Calculated properties

Calculations on SnInRhBa (R3m) with SCAN yield a calculated band gap of 0.00 eV.

Calculations on HgCd$_3$Se$_4$ (R3m) (using the Cd$_3$HgS$_4$ cell parameters) with r²SCAN+D4 yield a calculated band gap of 0.65 eV.

Calculations on TaCaBa$_2$S$_6$ (C2/m) with DFT-PBEsol yield a calculated band gap of 0.00 eV.

Calculations on Mg2Cd2STe3 (Cm) (-1.2% biaxial strain in the (001) plane) with DFT (LDA) yield a calculated band gap of 1.09 eV.